Simulation summary

Formula	Space group	System	Theory	Remark	Maximum zone-center phonon frequency (no LO-TO splitting) [cm^-1]
Na₂CdI₄	I4̄2m	-	B3LYP+SOC	without LO-TO splitting	140
BaNi₃Ag₂	P6/mmm	in the unit cell of BaPt₃Ag₂	MACE-MPA-0 (machine-learned potential)	without LO-TO splitting	150
Cd₃HgTe₄	Pmm2	-	Stillinger-Weber (force field)	without LO-TO splitting	201
Cs₂CaSe₂	Ibam	-	PBEsol	without LO-TO splitting	272
Ta2GaC MAX phase	P63/mmc	+2.4% uniaxial strain along [1-100]	r2SCAN	without LO-TO splitting	672
Na₄AuBr₃	Cmmm	-	PET-OMAD-S (machine-learned potential)	without LO-TO splitting	201
Ti₂SSeTe₂	P3m1	biaxially strained by -3.6% in the (0001) plane, cell otherwise fixed	rVV10	without LO-TO splitting	356
CsPb2F5	I4/mmm	-1.6% uniaxial strain along [100]	r2SCAN	without LO-TO splitting	299